Calculated properties

formula & space group & case & method & ruthenium isomer shift referenced to metallic ruthenium [mm/s] & ruthenium nuclear quadrupole coupling e²Qq [mm/s] & principal EFG component V$_{zz}$ at the Ru site [×10²¹ V/m²] & asymmetry parameter of the electric field gradient at Ru \\
\hline
Pu$_{2}$RuPb & P4/mmm & 99Ru Mössbauer parameters & DFT (r2SCAN) & 0.09 & 0.39 & 5.08 & 0.81 \\
Mn3Ru3ZnP4 & P-6m2 & 99Ru Mössbauer spectrum & DFT (r2SCAN) & -0.48 & -0.57 & -7.38 & 0.96 \\
KLiRuBr6 & P312 & 99Ru Mössbauer spectrum & r²SCAN+rVV10 & -0.49 & 1.54 & 19.9 & 0.11 \\
CdRuTeO6 & P-31c & 99Ru Mössbauer spectrum & DFT (r2SCAN) & -0.22 & 1.11 & 14.3 & 0.03 \\